- Ni₂Al₃ (#164), point defect Mn_Ni: optB86b-vdW on r2SCAN geometries (remark: not checked against measurements) heat of solution of manganese (references: bulk Mn and bulk Ni) 1.82 eV